Calculated properties

According to GGA-PBEsol, TaNS (C2/m) has an average electron effective mass of 1.03 m_0.